Calculated properties

1. Ga1 Pb2 Sb1(116) [#122]: r²SCAN+rVV10 surface formation energy 0.54 J/m^2
2. As2 Ce1 Li1 Zn1(10$\bar{1}$2) [#156]: r²SCAN+rVV10 surface formation energy 0.78 J/m^2
3. Ho3 N1 O1 Se2(30$\bar{1}$) [#12]: DFT (r2SCAN) surface formation energy 0.74 J/m^2
4. Au2 Hg1 S1 Se3 Sn1(20$\bar{1}$) [#8]: r²SCAN+rVV10 surface formation energy 0.36 J/m^2
5. C2 Co1 Er1(100) [#38], spin polarisation off: DFT (r2SCAN) surface formation energy 2.05 J/m^2
6. Cs1 Cu1 O1(101) [#139]: DFT (r2SCAN) surface formation energy 0.29 J/m^2
7. TaRh [P4/mmm], (101) surface: DFT (PBEsol) surface formation energy 2.60 J/m^2
8. Hf1 Sn1(100) [#198]: DFT (r2SCAN) surface formation energy 1.18 J/m^2
9. La1 Ni2 O6 Sb1(11$\bar{1}$) [#2]: r²SCAN+U+rVV10 surface formation energy 1.39 J/m^2
10. B1 Cu2 In1 S4(102) [#121]: DFT (r2SCAN) surface formation energy 0.43 J/m^2
11. ordered Ag$_2$Mg$_{0.875}$Cd$_{0.125}$GeO$_4$(101) [#82]: DFT (r2SCAN) surface formation energy 0.82 J/m^2
12. Pd6CuSb [C2/m], (111) surface: DFT (r2SCAN) surface formation energy 1.44 J/m^2
13. Mo4 Nb2 W3(105) [#139]: DFT (r2SCAN) surface formation energy 3.43 J/m^2
14. Au2GeSe2S [Cmc21], (310) surface: r²SCAN+rVV10 (remark: perhaps lowered by a distortion) surface formation energy 0.25 J/m^2
15. Bi1 S3 Sb1(201) [#62]: r²SCAN+rVV10 surface formation energy 0.34 J/m^2
16. Al12 Ca1(001) [#139]: DFT (r2SCAN) surface formation energy 0.87 J/m^2
17. Cd1 In4 Ni1(110) [#140], spin polarisation off: DFT (r2SCAN) surface formation energy 0.58 J/m^2
18. Nb3 O9 Sc1(11$\bar{1}$) [#11]: DFT (r2SCAN) surface formation energy 0.68 J/m^2
19. Cu3 Sb1 Se3(110) [#62]: DFT (r2SCAN) (remark: perhaps lowered by a distortion) surface formation energy 0.26 J/m^2
20. Be2 Mn1 Si1(11$\bar{2}$3) [#160]: DFT (PBEsol) surface formation energy 1.85 J/m^2
21. Pd4 Y2 Zn3(111) [#64]: DFT (r2SCAN) surface formation energy 1.41 J/m^2
22. Ca2Al3Ge [R-3m], (01-15) surface: DFT (r2SCAN) surface formation energy 0.87 J/m^2
23. Ca5 Mn1 O6(201) [#12]: DFT (r2SCAN) surface formation energy 0.94 J/m^2
24. Al2 As2 O7 Sr1(01$\bar{1}$2) [#155]: DFT (r2SCAN) surface formation energy 0.96 J/m^2